{"formula": "bcc Mo(110)/Si/bcc Mo(110) junction with 7.1 Si atoms per nm²", "case": "listed from the bottom up, close-packed rows parallel", "xc": "DFT (r2SCAN)", "remark": "an idealized interface; a lower structure may exist", "Bader charge per area on the Si (positive = electron loss) [e/nm²]": -3.8}